regular Si-Si bond with added NH near the interface of SiO2 on Si(001), 0.2 Å into the amorphous SiO2 from interface 2 by r²SCAN (remark: one site in one model; a lower structure may be missing; not checked against measurements) => passivation reaction energy (exothermic negative), exchanging atoms with N2 and H2 gas molecules, Fermi level at mid-gap of silicon -1.19 eV, passivation energy using NH3, liberating H2, negative when exothermic, with E_F at gap centre of Si -0.20 eV
Al2O3-covered 4H-SiC(0001), Al atom (bonded to 2 O at 1.77 to 1.79 Å, 1 C at 1.97 Å and 1 Al at 2.59 Å; 2.0 Å from the defect's centre; 1.1 Å into the amorphous Al2O3 from the interface at the C face (000-1) of 4H-SiC) at an O vacancy (charge -1; spin moment 1 μB; 1.8 Å into the amorphous Al2O3 from the interface at the C face (000-1) of 4H-SiC) in a stack by r2SCAN ΔSCF on HSE06 geometries (remark: atoms' shifts narrowly missed their lab check; one small model of the interface; the mean of any spin-split line; the frozen core made Al's shifts 12% off in test molecules) => Al 2p core-level shift with respect to the mean binding energy in the interior of a-Al2O3 without the defect -2.10 eV
gaseous GaMe(OAc), name: (acetato)(methyl)gallium by G0W0@ωB97X-D3(BJ)//ωB97X-D3(BJ) (remark: not checked against measurements) => electron binding energy of occupied level 7, numbered downward from the highest with degenerate levels taken together 14.0 eV, electron binding energy of occupied level 8, numbered downward from the highest with degenerate levels taken together 14.1 eV, electron binding energy of occupied level 9, numbered downward from the highest with degenerate levels taken together 14.2 eV, electron binding energy of occupied level 10, numbered downward from the highest with degenerate levels taken together 14.7 eV, electron binding energy of occupied level 11, numbered downward from the highest with degenerate levels taken together 16.2 eV, electron binding energy of occupied level 12, numbered downward from the highest with degenerate levels taken together 16.5 eV
Si(100)-(2×1), with one Br on each dimer atom, Ga atom (in C2H6Ga; bonded to 2 C, and to Br of the surface) of reacted GaMe3 (split into C2H6BrGa (with Br from the slab, with no bond to the surface) and CH3 (on Si)), coverage 0.85 per nm² by PBEsol ΔSCF on r2SCAN+rVV10 geometries (remark: its lab check passed, but had no case like this; its calibration, in a metal, may not carry over; other products may be lower) => Ga 2p3/2 binding energy (referenced to the vacuum level of the adsorbate-free surface, calibrated to one measured line) 1122.82 eV
a 4-atom Nb cluster on β-Si3N4(10-10) with 4.5 NH2 and 4.5 NH per nm², lowest flat-lying form by r2SCAN+rVV10 (remark: may include a change of the surface itself; the flat form isn't level) => min. d(Nb–Nb), intracluster 2.32 angstrom, min. distance to a surface hydrogen atom 2.19 angstrom, cluster charge by Bader (QTAIM) partitioning 0.34 e, cluster-projected net spin moment, Hirshfeld scheme 0.1 μB, adhesion energy relative to the free cluster frozen in its supported geometry (positive = bound) 3.02 eV
gallium arsenide (F-43m, No. 216), manganese on the gallium sublattice at the Ga core of a vacancy-type Frank partial, Burgers vector 1/3⟨111⟩, line along ⟨110⟩, fault plane (111), lowest core structure found, one defect per 16.0 Å of line by HSE06 on r2SCAN geometries (remark: not checked against measurements) => most stable charge state at the dislocation core with the Fermi level at mid-gap -1 e, thermodynamically stable defect charge state in bulk, midgap Fermi level -1 e, bulk defect level (0/-1) above E_v 0.09 eV
Mn_6 cluster on the clean ZrN(100) surface, unreacted with the surface by r2SCAN+rVV10 (remark: this method missed its lab check) => heaped or upright form energy, taken relative to the flat-lying form -0.08 eV
elementary step Ir(cyclo[CCHCHCHCH])(ads) → Ir(ads) + cyclo[CCHCHCHCH](ads) on the Ir(100) surface by rev-vdW-DF2 (remark: this method missed its lab check; an adsorbate's ring lies on the surface, and has nearly left its metal) => transition-state energy relative to the adsorbed reactant 0.52 eV
ordered Mg0.125Zn0.875Se (F-43m, No. 216), W interstitial, an ordered alloy by HSE06 (remark: a lower state may be missing; spin-orbit coupling matters here, and is left out; less sure for a partly filled d or f shell; the host's gap may be too narrow; this method missed its lab check) => (+2/+3) thermodynamic transition level above the valence band edge 0.90 eV, (+2/+3) thermodynamic transition level below the conduction band edge 1.60 eV, (+1/+2) thermodynamic transition level above the valence band edge 1.63 eV, (+1/+2) thermodynamic transition level below the conduction band edge 0.86 eV, (0/+1) thermodynamic transition level above the valence band edge 2.35 eV, (0/+1) thermodynamic transition level below the conduction band edge 0.14 eV
clean monoclinic HfO2(-111) surface, band of the symmetric N-C stretch of CH3 bonded to N (mixed with the Si-O stretch of O bonded to two Hf and Si; the higher in wavenumber of 2 such; one mode per cell) at the reacting site after the step SiMe2(NMe2)2 → SiMe2(NMe2)* + NMe2*, 1.3 nm² cell by r2SCAN+rVV10 (remark: the product may have lower forms) => average bond length for the stretching mode 1.449 angstrom, Cartesian spring constant between the bonded atoms along the internuclear axis 19.7 eV/Å², contribution of the assigned motion to the band 58 %
transition state of the gas-phase protolysis Ni(dmap)2 + N2H4 → Ni(NH2NH)(dmap) + Hdmap, singlet path; Hdmap: 1-dimethylamino-2-propanol, dmap: 1-dimethylamino-2-propoxide by ωB97X-D3(BJ) (remark: spin-contaminated) => r_H–O (forming bond) 1.13 angstrom, Mayer's bond order for the nascent hydrogen-oxygen bond 0.60
wurtzite GaN (P63mc), Ca on Ga's site next to P on N's site, net spin 1 μB at charge 0 and 0 μB at charge -1 by HSE06 + one-dimensional multiphonon theory (remark: the pair isn't bound at some charges; other routes probably dominate; such values missed their lab check badly, and real capture can be far faster) => σ_n (direct multiphonon, 300 K, q = 0) 3.4e-24 cm², σ_n (direct multiphonon, 450 K, q = 0) 5.2e-23 cm², nonradiative electron capture coefficient at room temperature, direct multiphonon emission, for a center initially in charge state 0 8.8e-17 cm³/s, activation energy of the electron capture cross-section near 300 K, charge state 0 0.15 eV
amorphous Ga-Zn oxide (Ga:Zn = 2:1), Zn atom (bonded to 4 O; 3.89 Å from the defect) at interstitial H (charge -1; as H on metal; nearest metals Ga at 1.6 Å, Zn at 1.9 Å, Ga at 3.0 Å, Ga at 3.3 Å and Ga at 3.6 Å) by r²SCAN (remark: not checked against measurements; a learned potential made the glass; usually not the lowest form at this charge; includes a lasting rearrangement of the glass; without the cell's charged background, about 0.2 eV higher per unit of positive charge; with the core hole its sign may differ) => initial-state Zn 1s core-level binding energy shift relative to the Zn average in the defect-free film -0.43 eV, ΔE_B(Zn 1s, initial state) with respect to the same site in the defect-free cell 0.06 eV
H2 adsorbed on Al-terminated RuAl(100) precovered with 20.5 H per nm², 1.07 nm² cell by r2SCAN+rVV10//rev-vdW-DF2 (remark: the same calculation in rev-vdW-DF2 missed its lab check on clean surfaces) => adsorption energy (negative values indicate binding) -0.46 eV, ΔE_ads relative to the clean surface (positive = weaker adsorption) -0.41 eV
gas-phase protolysis Ni(tmeda)Cl2 + (CH3)2NNH2 → Ni(CH3N(CH3)NH)(tmeda)Cl + HCl, tmeda: tetramethylethylenediamine by PBE0-D3(BJ)//ωB97X-D3(BJ) (remark: the same calculation in ωB97M-V missed its lab check on transition metals' reaction enthalpies; a ground state's spin is unsure) => reaction enthalpy ΔH_r (298 K) 131.7 kJ/mol
bare Ru(0001), band of the antisymmetric deformation of CH3 bonded to Si (mixed with the antisymmetric deformation of CH3 bonded to Ru and Si; 2 modes per cell) at the reacting site before the step SiMe3* → SiMe2* + Me* (earlier: SiMe3(NMe2) dissociates at its bond to NMe2), 1.0 nm² cell by r2SCAN+rVV10 => contribution of the assigned motion to the band 75 %
(101) surface of α-cristobalite SiO2 at a coverage of 4.9 NH2 nm⁻², reaction N-H* + ZrCp(NMe2)3 → N-Zr(C5H5)(NMe2)2* + HNMe2 (first ligand exchange), 1.63 nm² cell by transition-state theory on r2SCAN+rVV10 (remark: this method missed its lab check on barriers; the surface is metastable, as it has a lower form) => common logarithm of the rate coefficient in s⁻¹ for reaction from the adsorbed state at T = 100 °C 7.9, common logarithm of the rate coefficient in s⁻¹ for reaction from the adsorbed state at T = 200 °C 8.8, common logarithm of the rate coefficient in s⁻¹ for reaction from the adsorbed state at T = 300 °C 9.4, common logarithm of the rate coefficient in s⁻¹ for reaction from the adsorbed state at T = 400 °C 9.8
elementary step HCHO* → HCO* + H* on I-covered Mo(110) with 6.2 preadsorbed I atoms per nm², 1.12 nm² cell by RPBE//rev-vdW-DF2 => transition-state energy relative to the adsorbed reactant 0.37 eV, reverse activation barrier from the separately adsorbed products 0.87 eV, ΔE_a,app (covered − clean), with gas-phase reference states 1.20 eV
shorted Hf0.5Zr0.5O2-based FeCAP (Pca21 phase, (111) orientation) with Ir(111) electrodes, 6 cation planes thick, ordered alloy, fcc Ir strained to fit the film, abrupt single-domain model, polarization counted from cubic fluorite, polarized from bottom to top, with one O vacancy just under cation plane 3 from the bottom (by its place in the cubic fluorite), on a site that is threefold in the bulk, one per 45 Å², neutral cell by RPBE on r2SCAN+rVV10 geometries (remark: not checked against measurements; includes a local reversal of the film's polarization) => VFE (uncorrected, relative to O2 at 0 K) 4.59 eV
lone Ag adatom on 1.5% biaxially compressed Pt(111) by transition-state theory on RPBE with r2SCAN+rVV10's prefactor (remark: not checked against measurements; only a scale, as the barrier is under 3 kT) => site-to-site jump frequency per path along the easiest direction at 100 °C 9.1e+10 s⁻¹, site-to-site jump frequency per path along the easiest direction at 250 °C 2e+11 s⁻¹, site-to-site jump frequency per path along the easiest direction at 400 °C 3.2e+11 s⁻¹
SnO2(110) (rutile, fluorinated, 4.7 terminal F nm⁻² + 4.7 bridging F nm⁻²), surface Sn atom (bonded to 5 O, and to O of the adsorbate; 1.9 Å below the adsorbate-free surface's top heavy atom) beside reacted MoO2Cl2 (turned into Cl2FMoO2 (with F from the slab, on F and Sn)), coverage 0.78 per nm² by HSE06 ΔSCF on r2SCAN+rVV10 geometries (remark: its lab check passed, but had no case like this; other products may be lower) => tin 3d5/2 core-electron binding energy shift (ΔCEBE) from the same level in the substrate -0.25 eV
cyclo[C(CH3)CH2CH2CHCH] adsorbed on Rh(100) by rev-vdW-DF2 => q_ads (Bader) -0.04 e, Δφ on adsorption at 1.16 nm² per adsorbate -0.95 eV, highest unscaled harmonic adsorbate frequency ω_max 3023 cm-1
H/Ge(111) at a coverage of one H on every top-layer Ge atom, etch step (*Ge)SiHCl2 + HCl(g) → *GeH + SiHCl3(g) (HCl breaking the last Si-Ge back bond), 1.25 nm² cell by r2SCAN+rVV10 => r(Ge–H) (newly formed bond, product) 1.54 angstrom
diffusion of the pair of substitutional As and a vacancy on Si sites along the (101) twin boundary in MnP-type NiSi by GGA-PBEsol (remark: not checked against measurements) => activation energy for migration along [010] 1.23 eV, activation energy for migration along [-101] 1.51 eV, excess migration barrier over bulk for the easiest direction -0.35 eV, migration barrier in the easiest direction minus the bulk's, plus the segregation energy -0.34 eV
amorphous In-Ga oxide (In:Ga = 2:1), O atom (of a hydroxyl; neighbours In at 2.09 Å (which has 5 O), In at 2.12 Å (6 O); H at 0.981 Å; 0.98 Å from the defect) at an O vacancy holding two H (charge +2; as one H on metal and a hydroxyl; the missing O was bonded to 2 In and 2 Ga; nearest metals Ga at 1.9 Å, In at 2.2 Å, In at 2.3 Å, Ga at 3.3 Å and Ga at 3.5 Å) by LAK ΔSCF on r2SCAN geometries (remark: a learned potential made the glass; without the cell's charged background, about 0.2 eV higher per unit of positive charge) => oxygen 1s core-level binding energy minus its mean value in the film without defects 1.58 eV
amorphous mixed oxide of indium, gallium and zinc in the atomic proportions 2:1:2, In atom (with a share of the trapped electrons; neighbours O at 2.23, 2.25, 2.25, 2.27 and 2.35 Å; nearest metal Zn at 2.96 Å; 1.68 Å from the defect) at an O vacancy (charge 0; the missing O was bonded to 2 In and 1 Zn; nearest metals In at 1.7 Å, In at 1.9 Å, Zn at 2.0 Å, Zn at 2.9 Å and Ga at 3.6 Å) by r²SCAN (remark: a learned potential made the glass) => Δn_s in the atomic sphere relative to the same atom without the defect 0.09
3C-silicon carbide, substitutional Pt on the Si site, net spin 0 μB at charge +2 and 1 μB at charge +1 by HISS (remark: the same atoms are lower as another defect; this method missed its lab check) => (+1/+2) thermodynamic transition level above the valence band edge 0.86 eV, (+1/+2) thermodynamic transition level below the conduction band edge 1.90 eV
Si vacancy near the interface of SiO2 on the (1-100) face of 4H-SiC, 5.6 Å into the 4H-SiC from interface 2, at a site bonded to 4 C by HISS (remark: one site in one model; shallow levels aren't counted; the defect moves or rebonds away from this site) => stable charge state at the VBM of 4H-SiC 2 e, stable charge state at the CBM of 4H-SiC -3 e
aqueous-phase Si–H scission by HF2⁻ in the SiH(SiH3)2-H cluster model of Si, 1 further explicit water, etchant at 1 mol/L, associative path by PBE0-D3(BJ)/SMD//B3LYP-D4 (remark: this method missed its lab check; no saddle was found, so a constrained structure stands in for it; with so few waters the separated reactants lie too high, so the etchant seems too reactive) => Gibbs free energy of TS2 (Si–H bond cleavage with H transfer) relative to the separated reactants at 25 °C 83.3 kJ/mol
Rh_i in amorphous SnO2, Fermi level at mid-gap by r2SCAN+rVV10 on r2SCAN geometries (remark: not checked against measurements; a learned potential made the glass; charge or spin leaves the guest in some cells) => minimum-energy charge state q 3 e
V_Ga near the HfO2/(0001)-oriented GaN interface, 0.9 Å into the GaN from interface 1, the Ga face, (0001), of GaN against HfO2, at a site bonded to 3 N + 1 O by HSE06 (remark: one site in one model) => total spin magnetization in charge state -1 2 μB, shortest O–N separation across the vacancy, charge state -1 3.42 angstrom, largest local magnetic moment by Hirshfeld analysis, on N, charge state -1 0.76 μB
aluminum nitride, nitrogen–aluminum divacancy (V_N–V_Al), net spin 1 μB at charge -1 and 0 μB at charge -2 by r²SCAN (remark: the carrier changes its orbital on the way; such barriers missed their lab check, and real ones can be far lower) => electron capture barrier E_b (classical, CCD, initial charge state q = -1) 0.64 eV, Marcus barrier for electron capture in charge state -1 1.13 eV, Marcus barrier for valence-band hole capture by the -2 charge state 0.38 eV